DFT results

DFT-HSE06 predicts that PtAu2F8 (space group P21/c) has a calculated energy band gap of 2.15 eV.